tetragonal YbMnO4 (No. 141) | r2SCAN+U | DOS(E_F): 0.26 per eV per atom
ZnMnO3 (R-3) | r2SCAN+U shifted to the HSE06 gap | refractive index in the long-wavelength limit: 2.42 | clamped-ion dielectric permittivity ε(∞): 5.84 | n at 589 nm: 2.56 | long-wavelength refractive-index anisotropy: 0.091 | refractive-index anisotropy at 589 nm: 0.107 | Abbe number: 13
rhombohedral Ca4Hg3Cd (No. 166) | r2SCAN | d_NN(Ca–Hg): 3.22 Å | d_NN(Ca–Cd): 3.28 Å
tetragonal LaRh2AsP (No. 129) | r2SCAN | magnetisation μ_0M: 0.052 T | degree of spin polarisation at the Fermi energy: 16 %
LaPtZn2Ga (Imm2) | r2SCAN | calculated band gap with SOC: 0.00 eV
trigonal CdInIO6 (No. 163) | r2SCAN | heat of formation: -0.99 eV per atom
tetragonal MoFeRh2 (No. 139) | r2SCAN | Mo 4d orbital occupancy per atom: 5.2 | molybdenum 4d band centre (filled states only, Fermi level at zero): -3.02 eV | Fe 3d orbital occupancy per atom: 6.5 | iron 3d band centre (filled states only, Fermi level at zero): -3.12 eV | Rh 4d orbital occupancy per atom: 8.2 | rhodium 4d band centre (filled states only, Fermi level at zero): -3.11 eV
cubic Nb6VRh (No. 200) | r2SCAN | closest Nb–Nb contact distance: 2.58 Å | d_NN(Nb–Rh): 2.89 Å | d_NN(Nb–V): 2.89 Å
Ca3Ni7Pd2 (R-3m) | r2SCAN | volume per atom: 15.1 Å³ per atom
Ti4In3Ga (P4/mmm) | r2SCAN | volume dependence of the magnetic moment, ∂ln m/∂ln V: 2.74 | bulk modulus B: 103 GPa
monoclinic AuGa2Cl8 (No. 12) | r2SCAN+rVV10 shifted to the HSE06 gap | calculated offset of the absorption onset above the band gap: 0.04 eV | optical absorption edge at 10 μm⁻¹ (direct transitions only): 3.52 eV | absorption coefficient at 589 nm from direct transitions: 0.00 per μm | theoretical maximum power conversion efficiency of a 0.5 μm thick solar cell from direct absorption: 5.2 %
orthorhombic La2SeS2 (No. 36) | r2SCAN+rVV10 shifted to the HSE06 gap | refractive index in the long-wavelength limit: 2.72 | clamped-ion dielectric permittivity ε(∞): 7.41 | n at 589 nm: 2.99 | long-wavelength refractive-index anisotropy: 0.154 | refractive-index anisotropy at 589 nm: 0.242 | optical absorption edge at 1 μm⁻¹ (direct transitions only): 1.93 eV
hexagonal RbMgBr3 (No. 194) | r2SCAN+rVV10 | conduction-band effective mass: 0.32 mₑ
tetragonal NbCuAuZn (No. 99) | r2SCAN | reflectivity (450 nm): 46 % | reflectivity (550 nm): 52 % | reflectivity (633 nm): 53 % | reflectivity (650 nm): 56 %
CaHf2Ir2 (I4/mmm) | r2SCAN | total DOS at the Fermi energy calculated with SOC: 0.59 per eV per atom | SOC-corrected cohesive energy: 6.22 eV per atom
hexagonal Ni2Cu3Zn3 (No. 189) | r2SCAN | absorption cross section per particle volume (C_abs/V) for a small sphere immersed in water, 400 to 700 nm: 19 μm²/μm³ | absorption cross section per particle volume (C_abs/V) for a small sphere immersed in water, 700 to 1350 nm: 4.8 μm²/μm³
triclinic Cu2Zn3(AsO4)4 (No. 1) | r2SCAN | energy offset between the first and second valence bands: 0.07 eV
orthorhombic Ti3FeC (No. 63) | r2SCAN | DOS(E_F): 0.62 per eV per atom
orthorhombic CrFe5Pt6 (No. 65) | r2SCAN with spin–orbit coupling | Cr orbital magnetic moment (spin quantization axis along c): 0.014 μB | orbital moment μ_L of Cr for b-axis magnetisation: 0.034 μB
La3BiN (Pm-3m) | r2SCAN+rVV10 | Bi 6p orbital occupancy per atom: 3.5 | bismuth 6p band centre (filled states only, Fermi level at zero): -2.94 eV | N 2p orbital occupancy per atom: 3.9 | nitrogen 2p band centre (filled states only, Fermi level at zero): -3.30 eV
NaSe2 (I-42d) | r2SCAN with spin–orbit coupling | electronic band gap at the r2SCAN+SOC level: 1.42 eV
Mg17CoAl11 (Cm) | r2SCAN | Co 3d orbital occupancy per atom: 8.2 | cobalt 3d band centre (filled states only, Fermi level at zero): -1.48 eV | Al 3p orbital occupancy per atom: 3.1 | aluminum 3p band centre (filled states only, Fermi level at zero): -3.17 eV
rhombohedral ThMgIr2H6 (No. 166) | r2SCAN | absolute value of the nuclear quadrupole coupling constant of magnesium: 11.4 MHz | frequency of the uppermost Mg NQR line: 3.42 MHz | principal EFG component V_zz at the H site: 1.05 ×10²¹ V/m² | electric field gradient asymmetry η at the hydrogen nucleus: 0.15 | absolute value of the nuclear quadrupole coupling constant of hydrogen: 0.073 MHz | frequency of the uppermost H NQR line: 0.057 MHz
HfZrCo2 (P4/mmm) | r2SCAN | absolute value of the nuclear quadrupole coupling constant of zirconium: 1.74 MHz | frequency of the uppermost Zr NQR line: 0.522 MHz | principal EFG component V_zz at the Co site: 0.36 ×10²¹ V/m² | electric field gradient asymmetry η at the cobalt nucleus: 0.85 | absolute value of the nuclear quadrupole coupling constant of cobalt: 3.65 MHz | frequency of the uppermost Co NQR line: 0.722 MHz
tetragonal ZrCu6Si2 (No. 123) | r2SCAN | wavelength of the dip in R(λ): 570 nm | reflectivity at the dip: 47 %
cubic CrIrAl2 (No. 225) | r2SCAN | calculated electronic band gap: 0.00 eV
rhombohedral Sc2Rh3Si (No. 166) | r2SCAN | Sc 3d partial density of states at the Fermi level per eV per Sc atom: 0.54 | Rh 4d partial density of states at the Fermi level per eV per Rh atom: 0.44 | Si 3p partial density of states at the Fermi level per eV per Si atom: 0.46
orthorhombic Mg5InGa2 (No. 44) | r2SCAN | volume per atom: 20.5 Å³ per atom
monoclinic C16H16N2O4S (No. 4) | r2SCAN+rVV10 | conduction-band effective mass: 6.00 mₑ
monoclinic Rb7Au4H (No. 12) | r2SCAN | Rb 4p orbital occupancy per atom: 6.0 | rubidium 4p band centre (filled states only, Fermi level at zero): -13.15 eV | Au 5d orbital occupancy per atom: 9.9 | gold 5d band centre (filled states only, Fermi level at zero): -4.09 eV | H 1s orbital occupancy per atom: 1.6 | hydrogen 1s band centre (filled states only, Fermi level at zero): -2.86 eV
tetragonal Y2Rh3IrSi4 (No. 115) | r2SCAN | Y 4d orbital occupancy per atom: 2.1 | yttrium 4d band centre (filled states only, Fermi level at zero): -2.81 eV | Rh 4d orbital occupancy per atom: 8.4 | rhodium 4d band centre (filled states only, Fermi level at zero): -3.29 eV | Ir 5d orbital occupancy per atom: 8.1 | iridium 5d band centre (filled states only, Fermi level at zero): -3.53 eV
trigonal RbLiNpBr6 (No. 163) | r2SCAN+U | ΔE_hull: 16 meV atom⁻¹ | density: 3.96 g/cc